First-principles data

[r²SCAN] tantalum oxide Ta28O33 (space group Cmmm): volumetric mass density = 12.08 g/cc, formation energy with respect to competing phases = 34 meV atom⁻¹, cohesive energy = 7.52 eV atom⁻¹, density of states at the Fermi level = 0.20 per eV per atom
[r2SCAN+rVV10] scandium tin oxide Sc2SnO2 (space group I4/mmm): volumetric mass density = 4.73 g/cc, formation energy with respect to competing phases = 87 meV atom⁻¹, cohesive energy = 6.24 eV atom⁻¹, density of states at the Fermi level = 0.17 per eV per atom
[r2SCAN+rVV10] B9C2N9 (space group Cm): volumetric mass density = 2.33 g/cc, formation energy with respect to competing phases = 35 meV atom⁻¹, cohesive energy = 7.00 eV atom⁻¹
[r²SCAN] potassium molybdenum oxide K24Mo11O45 (space group Pm): volumetric mass density = 2.97 g/cc, formation energy with respect to competing phases = 25 meV atom⁻¹, cohesive energy = 4.85 eV atom⁻¹
[r2SCAN+rVV10] TlBO3 (space group Pnma): volumetric mass density = 7.47 g/cc, formation energy with respect to competing phases = 49 meV atom⁻¹, cohesive energy = 5.15 eV atom⁻¹
[r2SCAN+U] Al3VO6 (space group P-1): volumetric mass density = 4.24 g/cc
[r²SCAN] Ta3Pd4 intermetallic (space group P4/mmm): volumetric mass density = 14.25 g/cc, formation energy with respect to competing phases = 14 meV atom⁻¹, cohesive energy = 6.15 eV atom⁻¹, density of states at the Fermi level = 0.49 per eV per atom
[r²SCAN] CoSn4 intermetallic (space group Ccce): volumetric mass density = 7.92 g/cc, formation energy with respect to competing phases = 87 meV atom⁻¹, cohesive energy = 3.47 eV atom⁻¹, density of states at the Fermi level = 0.38 per eV per atom